Computed values

Sc in place of Ga paired with Sc in place of Ga at the 180° domain wall on (10-10) in wurtzite GaN, the zigzag inversion boundary IDB*, charge 0, defect at (0.333, 0.667, 0) and (-0.667, -0.333, 0) of the non-polar parent's cell, one defect per 99 Å² of wall
functional: r2SCAN+rVV10
shortest Sc bond length at the most stable site at the domain wall: 2.04 Å
Bader charge on Sc at the lowest-energy domain-wall site: 1.89 e
distance from Sc to its nearest bonded neighbor in the preferred domain: 2.04 Å
Bader charge of Sc in its preferred domain: 1.89 e